{"compound": "In replacing Ga at the 180° (21-30) DW in wurtzite-phase GaN", "system": "IDB* domain wall, kink-to-kink distance 2½ cells, step carried by the kinks already present, charge state q = 0, planar defect density of 1 per 87 Å² of wall", "method": "LDA on r2SCAN+rVV10 geometries", "remark": "not checked against measurements", "defect–domain-wall binding energy (positive = attractive) [eV]": 0.016, "abs(E_domain 1 − E_domain 2) of the defect [eV]": 0.000}
{"compound": "amorphous HfO2 with 6.7 OH per nm², after adsorbing 6.7 HCl per nm²", "system": "1.20 nm² cell", "method": "r2SCAN+rVV10", "remark": "a rebuilt layer, which a real surface needn't reach; one patch of a glass that a learned potential made", "average Bader charge on added Cl atoms coordinated to 1 Hf [e]": -0.69, "mean Cl-Hf bond distance for added Cl coordinated to 1 Hf [Å]": 2.500}